Calculated properties

According to r2SCAN ΔSCF, a Ti atom (bonded to 1 N at 2.08 Å, 1 O at 2.47 Å and 4 Al at 2.73 to 3.03 Å; bonded to the added N; in the electrode's outer plane) at N on C's site (2.1 Å into the electrode from the electrode's outer plane) in a stack of Ti3AlC(001)/m-HfO2(001)/Ti3AlC(001) MIM structure (remark: atoms' shifts narrowly missed their lab check; one small model of the interface; the stack's own moments are left out) has a ΔBE (Ti 2p, same atom, with defect minus without) of -0.12 eV.
According to r2SCAN+rVV10, the reaction Si-O + HCl → Si-Cl + H-O of one molecule with one Si-O bond in B-doped silica glass with B/Si = 4/15 (simulated as Si30B8O72) (one representative site, d(Si–O) = 1.62 Å, ∠Si–O–Si = 151°, attacked Si bound to 4 O, leaving O to 2 Si) (remark: this method missed its lab check on reaction energies; the glass is a bond-switching model) has a reaction energy ΔE referenced to the isolated molecule and the bare glass, negative if favorable of 1.15 eV.
According to HSE, a niobium dopant on a hafnium site (Nb(Hf)) in monoclinic HfO2 (charge 0, spin 1/2, about C1 symmetry, nucleus: Nb with 7 O at 2.00 to 2.26 Å, part of the defect and with the most spin) has an atomic spin population (Voronoi partitioning) of 0.776 electrons, a s-projected spin magnetization within the atom's PAW sphere of 0.006 electrons, a N_p↑ − N_p↓ in the atom's PAW sphere of 0.007 electrons and a d-orbital spin population in the atom's PAW sphere of 0.760 electrons.
According to r2SCAN+rVV10, the reaction O-H* + Sn(hmds)2 → O-Sn(hmds)* + SiMe3(NHSiMe3) (first ligand exchange; hmds = bis(trimethylsilyl)amido) on hydroxylated rutile SnO2(110) (4.7 terminal OH nm⁻², 4.7 bridging OH nm⁻²) (1.29 nm² simulation cell) (remark: this method missed its lab check on barriers; other bonds change too; sensitive to the slab's thickness; the path ends above the lowest product, and the step's own rise may be far lower) has an overall energy barrier including desorption (largest rise from any state to a later one) of 0.86 eV.